crystal; symmetry; case; theory; remark; result; expt.
bismuth indium sulfide BiInS2; P-3m1, trigonal; -; optB86b-vdW; -; "mass density 6.05 g/cm^3; energy above the lowest-energy combination of other phases 101 meV/atom; Fermi-level density of states 0.02 per eV per atom"; -
TaErSrBaO6; Cm, monoclinic; -; DFT-HSE06; 4f levels left out; calculated bandgap energy 5.29 eV; -
Ca3SnBr3; Pm-3m; -; DFT-r2SCAN; -; average volume per atom 32.8 A^3/atom; -
NaAsP2O7; P1, triclinic; -; DFT-HSE06; -; "calculated minimum vertical gap between the valence and conduction bands 5.98 eV; bandgap calculated with spin–orbit coupling (SOC) 5.87 eV"; -
potassium silver selenide KAgSe2; P2_1/c, monoclinic; -; r2SCAN+rVV10; -; "mass density 4.51 g/cm^3; cohesive energy 2.91 eV atom⁻¹"; -
silver magnesium fluoride AgMgF5; P-1, triclinic; -; HSE06 with independent particles, at long wavelengths; -; "HSE06 independent-particle birefringence in the long-wavelength limit 0.364; HSE06 independent-particle refractive index in the long-wavelength limit 1.65"; -
hafnium nickel silicide HfNiSi; Pnma, orthorhombic; -; Boltzmann equation in r2SCAN; "without scattering by electrons; metallic, and in good metals electrons carry most of the heat; the lattice part leaves out scattering by electrons, so may be too high"; "κ_L,max/κ_L,min at room temperature (r2SCAN, BTE) 1.36; 300 K lattice thermal conductivity (LTC) in the lowest-κ direction from r2SCAN Boltzmann transport calculations 13.21 W/m·K; r2SCAN direction-averaged lattice thermal conductivity κ_L at room temperature 16.0 W/m·K"; -
Ba2MgWO6; Fm-3m; temperature: 300; Boltzmann equation in PET-MAD, on a structure that the potential relaxed and DFT didn't; -; "relative weight of the Wigner coherence term in κ_lat at room temperature (BTE with an ML interatomic potential) 3.56 %; τ_4ph⁻¹/τ_tot⁻¹ for heat-carrying phonons at room temperature (machine-learned potential, Boltzmann equation) 4.5 %; MLIP-BTE mean free path Λ_50 at 50% thermal conductivity accumulation at room temperature 39.1 nm; κ_lat (a axis, 300 K, MLIP-BTE) 8.40 W/m·K; MLIP-BTE κ_l ∥ b at room temperature 8.40 W/m·K; MLIP-based BTE lattice thermal conductivity along c at room temperature 8.40 W/m·K"; -
WSi4As2P4; P-6m2, hexagonal; -; rev-vdW-DF2; -; calculated minimum vertical gap between the valence and conduction bands 0.44 eV; -
HfGe4S6; P-1, triclinic; -; r2SCAN+rVV10; -; magnetic moment 0.00 μ_B/atom; -
lanthanum titanium tantalum oxide LaTiTaO6; P312, trigonal; -; DFT-r2SCAN; -; "electronic part of the relative permittivity (ε_el) 4.54; lowest optical phonon frequency at Γ -17 cm-1; highest Γ-point phonon frequency including LO–TO splitting 757 cm-1"; -
Ti-Ni-Pb compound TiNiPb; P-4m2, tetragonal; -; DFT-PBEsol; -; average volume per atom 17.7 A^3/atom; -
Zn2GeTe4; I-4, tetragonal; temperature: 600, bands: hse06, carriers: electrons, doping: 19; AMSET without the carriers' screening of phonons (r2SCAN's bands fitted to HSE06's, with spin-orbit coupling); -; "Seebeck coefficient calculated with AMSET at 600 K and an electron concentration of 10¹⁹ cm⁻³ -314 μV/K; maximum n-type power factor at 600 K (AMSET) 20.0 μW/(cm K²); peak n-type thermoelectric power factor S²σ at 600 K along the most favorable axis, from AMSET 20.6 μW/(cm K²); n-type power factor anisotropy at 600 K (AMSET, best-axis peak over worst-axis value at the same doping) 1.1; zT_max (n-type, 600 K, assumed κ_lat) 0.69"; -
SrBa2TeO6; C2/m, monoclinic; -; DFT-HSE06; -; magnetic moment 0.00 μ_B/atom; -
Pd-Zn compound Pd3Zn4; I4/mmm, tetragonal; -; DFT-r2SCAN; -; average volume per atom 13.9 A^3/atom; -
rubidium iron fluoride RbFeF6; R-3, rhombohedral; (11-20) face; r2SCAN+U; -; valence band maximum below the vacuum level 9.71 eV; -
Sc-Ni-Al compound ScNiAl2; Cmcm, orthorhombic; -; DFT-r2SCAN; -; calculated bandgap energy 0.00 eV; -
lead hafnium oxide Pb2Hf7O16; R-3, rhombohedral; -; DFT-HSE06; -; "calculated minimum vertical gap between the valence and conduction bands 4.80 eV; bandgap calculated with spin–orbit coupling (SOC) 4.20 eV"; -
AlLaSr2Ge2O9; C2/c, monoclinic; -; DFT-r2SCAN; -; magnetic moment 0.00 μ_B/atom; -
LiMoO2; F-43m; -; DFT-HSE06; -; calculated bandgap energy 2.88 eV; -
KCd6ScTe8; P-3m1; -; DFT-r2SCAN; -; r2SCAN electronic dielectric constant 7.12; -
wurtzite CdO; -; -; DFT-r2SCAN; -; "mass density 6.56 g/cm^3; energy above the lowest-energy combination of other phases 78 meV/atom; cohesive energy 3.13 eV atom⁻¹"; "CdO (Fm-3m): cohesive energy 148 kcal/mol; CdO (cubic, Fm-3m): density 8150 kg/m³ (298 K)"
praseodymium ruthenium oxide PrRuO4; P2_1/c, monoclinic; -; derived from displacements and Berry phases for the dielectric response (r2SCAN+U); -; average polar-mode frequency ⟨ω⟩ 149 cm-1; -
cristobalite-type BPO4; I-4, tetragonal; -; DFT-r2SCAN; -; formation energy -2.48 eV atom⁻¹; -
zinc beryllium oxide ZnBeO2; P4_12_12, tetragonal; -; DFT-r2SCAN; -; "modulus of rigidity (G) 73 GPa; Young's modulus 192 GPa"; -
ordered InTe0.5S2.5; Pnma, orthorhombic; -; r2SCAN+rVV10; -; magnetic moment 0.00 μ_B/atom; -
scandium niobium carbide Sc2NbC3; Immm, orthorhombic; (001) face; DFT-r2SCAN; -; WF 4.25 eV; -
NaBi3S5; C2/m; -; r2SCAN+rVV10; -; calculated minimum vertical gap between the valence and conduction bands 1.46 eV; -
Ca2FeOsO6; Pca21; -; r2SCAN+U; -; "mass density 6.15 g/cm^3; energy above the lowest-energy combination of other phases 9 meV/atom"; -
cadmium sulfide CdS; F-43m, cubic; temperature: 300; Boltzmann equation in PET-MAD, on a structure that the potential relaxed and DFT didn't; -; "relative weight of the Wigner coherence term in κ_lat at room temperature (BTE with an ML interatomic potential) 1.32 %; τ_4ph⁻¹/τ_tot⁻¹ for heat-carrying phonons at room temperature (machine-learned potential, Boltzmann equation) 41.9 %; MLIP-BTE mean free path Λ_50 at 50% thermal conductivity accumulation at room temperature 162.3 nm; κ_lat (a axis, 300 K, MLIP-BTE) 14.02 W/m·K; MLIP-BTE κ_l ∥ b at room temperature 14.02 W/m·K; MLIP-based BTE lattice thermal conductivity along c at room temperature 14.02 W/m·K"; CdS (greenockite, P63mc): thermal conductivity 14 W/(m K) (in the basal plane), thermal conductivity 16 W/(m K) (along c)
Zn-Ga compound Zn3Ga4; R-3, rhombohedral; -; DFT-r2SCAN; -; formation energy 0.11 eV atom⁻¹; -
SnHgAg2Te3S; Cm, monoclinic; -; DFT-HSE06; -; calculated minimum vertical gap between the valence and conduction bands 0.56 eV; -